Computed values

crystal & method & remark & computed bandgap with tail states [eV] \\
\hline
glassy silicon magnesium oxynitride (Mg/(Si+Mg) = 0.28, N/(N+O) = 0.21) & HSE06 & a learned potential made the glass & 4.756 \\